With r2SCAN, we obtain for Fe on In's site at the coherent twin boundary on (111) in InAs [F-43m] (a rotation twin, charge 0) a QTAIM charge of Fe in the site adjacent to the fault plane of 0.87 e, a distance between iron and its closest atom, for Fe on the site nearest the fault plane of 2.465 Å, a net atomic charge of Fe from Bader analysis, far from the fault of 0.87 e, a d_NN(Fe) far from the fault of 2.462 Å and a ΔV_rel at a site remote from the fault plane of -14.3 Å^3.